Simulation summary

Mg₄Mn₃Ga₃ (Pmma, no. 51) was studied in r2SCAN meta-GGA, where its formation energy equals -0.2 eV atom⁻¹.